Within TASK, the (11-20) surface of NiSiP2 (P3m1) (6.9 Å film) is found to have an electron work function of 5.32 eV. Within DFT (r2SCAN), Cs2SrMnBr6 (P-3m1) is found to have a highest spin magnetic moment among all atomic sites of 4.620 Bohr magnetons. The (100) surface of BaMnP (P4/nmm) (film 5.7 angstroms in thickness) was studied in PBEsol+DMFT, where its largest persistent d-electron local moment in the paramagnet equals 2.589 Bohr magnetons and its maximum instantaneous local moment of a d shell equals 2.964 Bohr magnetons. Sc3NiAl5 (P31m) was studied in DFT (r2SCAN), where its cell parameter a equals 6.690 Å and its c-axis length equals 4.077 Å. Within PBEsol+DMFT, the (100) surface of YFe2Ge2 (I4/mmm) (film 7.9 angstroms in thickness) is found to have a largest persistent d-electron local moment in the paramagnet of 1.655 Bohr magnetons and a maximum instantaneous local moment of a d shell of 2.200 Bohr magnetons. Within DFT (r2SCAN), tetragonal double perovskite Cs2AgAuCl6 (remark: doubtful: two programs disagree under PBEsol) is found to have an average electron effective mass of 0.35 m_0. TiCr2TeS5 (Cm) was studied in rVV10, where its magnetic moment per atom equals 0.50 μ_B/atom. Within hybrid DFT (HSE06), a neutral O vacancy defect (site 4 of 4) in CdSn3O4 (P21/m) (32-site supercell, all Δμ = 0 relative to the elemental phases) (remark: doubtful: it includes the strain energy of another functional's geometry) is found to have a formation energy of 3.84 eV. A N dopant on a B site in YRh3B2 (P6/mmm) (1 of 12 replaced) was studied in r2SCAN-L, where its DOS within ~0.4 eV of E_F equals 0.383 states/eV per atom. Within hybrid DFT (HSE06), the (110) surface of CoNi2Cu (P4/mmm) (film 3.5 angstroms in thickness) (remark: doubtful: the run may have ended in a false, metastable or unconverged electronic or spin state) is found to have an electron work function of 4.32 eV. Within DFT (PBEsol), a neutral Ba vacancy in Ba3Bi4O12 (Im-3) (38-atom cell) is found to have a DOS within ~0.4 eV of E_F of 0.162 states/eV per atom. A neutral B vacancy defect in HfRh3B (Pm-3m) (35-atom simulation cell) was studied in DFT (r2SCAN) (remark: doubtful: the moment doesn't fit the electron count, so bands are partly filled on this k-mesh), where its net μ_spin per cell equals 1.5 Bohr magnetons and its highest spin magnetic moment among all atomic sites equals 0.095 Bohr magnetons. Hf4Zr3C2N5 (I4mm) was studied in r2SCAN+SOC, where its DOS within ~0.4 eV of E_F equals 0.262 states/eV per atom. Zr4SnC2Se (P-6m2) was studied in HSE03, where its DOS within ~0.2 eV of E_F equals 0.327 states/eV per atom. Within DFT (PBEsol), TlIn3ZrTe4 (P-1) is found to have a ΔH_f of -0.39 eV/atom. Within hybrid DFT (HSE06), In substituting for Sb (3-fold site) in KV3Sb5 (P6/mmm) (1 in 15) (remark: doubtful: it includes the strain energy of another functional's geometry) is found to have a substitution energy E_sub of 0.44 eV. An Au dopant on a Ga site (site 1 of 2) in hexagonal gallium(III) sulfide (P61) (1 of 12 replaced) was studied in DFT (PBEsol), where its computed largest E_g near the Fermi energy equals 0.975 eV and its computed gap between the highest occupied and lowest unoccupied levels equals 0.975 eV. When undoped Ga2S3 (α, monoclinic, Cc) is measured, the optical gap is 3.44 eV. Within DFT (LDA), the (001) surface of Ni2SeTe2 (P-1) (9.9 Å film) is found to have an electron work function of 4.80 eV. Within SevenNet-0 (machine-learned potential), Zr2Ir3Ni3 (Pmmm) is found to have a Voigt–Reuss–Hill shear modulus of 53.92 GPa, a Hill Young's modulus E_H of 148.5 GPa and a ν_H of 0.377. The (010) surface of Ti3In2Se6 (C2/m) (film 16.0 angstroms in thickness) was studied in hybrid DFT (HSE06), where its electron work function equals 4.29 eV. Mo2WPt6Cu3 (Cmmm) was studied in r2SCAN+rVV10, where its ΔH_f equals -0.30 eV/atom. A Mg dopant on a Sc site (15-fold site) in Sc5Si3 (P63/mcm) (1 of 20 replaced) was studied in DFT (r2SCAN), where its substitution energy E_sub equals 1.14 eV. Within AM05, the (10-10) surface of La3Pt2In3 (P-62m) (20.2 Å film) (remark: doubtful) is found to have a DOS within ~0.2 eV of E_F of 0.697 states/eV per atom. Within BLYP, Sc4CS3 (I4/mmm) is found to have a DOS within ~0.4 eV of E_F of 0.370 states/eV per atom.